Computed values

Q: What does DFT-PBEsol give for trigonal CdHgSe2 (P3m1)?
A: The heat of formation is -0.38 eV/atom.

Q: What does DFT-r2SCAN give for orthorhombic TiNbAl4 (Amm2)?
A: The heat of formation is -0.45 eV/atom.

Q: What does DFT-HSE06 give for cubic Hf3MoCN3 (Pm-3m)?
A: The heat of formation is -1.25 eV/atom.

Q: What does mBEEF give for tetragonal Ti5Cr (P4/mmm) (remark: doubtful: it includes the strain energy of another functional's geometry)?
A: The heat of formation is 0.12 eV/atom.

Task: estimate the AM05 result for hexagonal Y2InN (P6_3/mmc) (remark: doubtful: it includes the strain energy of another functional's geometry).
Answer: heat of formation -1.09 eV/atom

Q: What does r²SCAN+D4 give for monoclinic InBr2Cl (C2)?
A: The heat of formation is -1.29 eV/atom.

Task: estimate the optB88-vdW result for trigonal Ga4Al2As5Sb (P3m1) (remark: doubtful: it includes the strain energy of another functional's geometry).
Answer: heat of formation -0.32 eV/atom

Task: estimate the SevenNet-0 (machine-learned potential) result for orthorhombic CsKAgAs (Ama2).
Answer: heat of formation -0.40 eV/atom

Task: estimate the DFT (LDA) result for orthorhombic BeCdSe2 (Pmc2_1) (remark: doubtful: it includes the strain energy of another functional's geometry).
Answer: heat of formation -0.62 eV/atom

Task: estimate the revTPSS result for tetragonal Mg4RhCu (I422) (remark: doubtful: it includes the strain energy of another functional's geometry).
Answer: heat of formation -0.22 eV/atom

Q: What does PBEsol+D3(BJ) give for tetragonal silver tetraiodozincate (I-4)?
A: The heat of formation is -0.62 eV/atom.

Task: estimate the vdW-DF-cx result for monoclinic TiNbMoSi6 (P2) (remark: doubtful: it includes the strain energy of another functional's geometry).
Answer: heat of formation -0.60 eV/atom

Q: What does DFT-PBEsol give for La2InGe (P4/mmm)?
A: The heat of formation is -0.65 eV/atom.

Q: What does DFT-r2SCAN give for trigonal Eu3Mg2Cu2P4 (P-3m1)?
A: The heat of formation is -1.08 eV/atom.

Q: What does rVV10 give for hexagonal NbMoS2Se2 (P-6m2)?
A: The heat of formation is -0.89 eV/atom.

Task: estimate the SevenNet-l3i5 (machine-learned potential) result for tetragonal Hf3RhCu2 (P4/mmm).
Answer: heat of formation -0.41 eV/atom

Q: What does MACE-MPA-0 (machine-learned potential) give for orthorhombic BaY2S2Se2 (Cccm)?
A: The heat of formation is -1.85 eV/atom.

Task: estimate the DFT-r2SCAN result for orthorhombic FePb2 (Fmmm) (remark: doubtful: the cell isn't fully relaxed).
Answer: heat of formation 0.30 eV/atom

Q: What does PET-OMat-S (machine-learned potential) give for tetragonal YIn4As5 (I-4m2)?
A: The heat of formation is -0.37 eV/atom.

Task: estimate the DFT-HSE06 result for Ru2RhAl3 (Cmmm) (remark: doubtful: it includes the strain energy of another functional's geometry).
Answer: heat of formation -1.05 eV/atom

Q: What does DFT (LDA) give for Ba2SrSi6 (R-3)?
A: The heat of formation is -0.43 eV/atom.

Q: What does PET-OMAD-S (machine-learned potential) give for hexagonal YAlSi (P-62m)?
A: The heat of formation is -0.62 eV/atom.

Task: estimate the PET-OMat-S+D3(BJ) (machine-learned potential) result for cubic RhBiSe (P2_13).
Answer: heat of formation -0.42 eV/atom

Q: What does DFT (LDA) give for Zn2HgPI3 (Pm) (remark: doubtful: it includes the strain energy of another functional's geometry)?
A: The heat of formation is -0.53 eV/atom.

Q: What does r²SCAN+D3(BJ)-ATM give for SbTaO4 (Pnc2) (remark: doubtful: it includes the strain energy of another functional's geometry)?
A: The heat of formation is -2.32 eV/atom.

Task: estimate the PET-MAD-S 1.6 (machine-learned potential) result for hexagonal Ca3NAs (P6_3/mmc).
Answer: heat of formation -1.18 eV/atom

Q: What does DFT-PBEsol give for cubic MnCo2 (Fd-3m)?
A: The heat of formation is 0.14 eV/atom.

Task: estimate the PBEsol+D3(BJ) result for orthorhombic InGaAl2Sb4 (Amm2) (remark: doubtful: it includes the strain energy of another functional's geometry).
Answer: heat of formation -0.02 eV/atom

Q: What does r²SCAN+rVV10 give for rhombohedral Pb4CdSTe4 (R3m)?
A: The heat of formation is -0.51 eV/atom.

Task: estimate the DFT (LDA) result for half-Heusler ZrNiGe (F-43m).
Answer: heat of formation -0.89 eV/atom

Q: What does RPA@r²SCAN give for MgLiN (P42/mmc)?
A: The heat of formation is -0.61 eV/atom.

Q: What does DFT-r2SCAN give for hexagonal BaPt2Cu3 (P6/mmm)?
A: The heat of formation is -0.31 eV/atom.